First-principles data

W2CGe in R3m; SevenNet-0 (machine-learned potential); stiffness matrix element C44 26.94 GPa; VRH Poisson's ratio 0.399; longitudinal wave velocity of the polycrystalline aggregate 3.807 km s⁻¹; S-wave velocity of the polycrystalline material 1.560 km s⁻¹; θ_D^el 222.3 K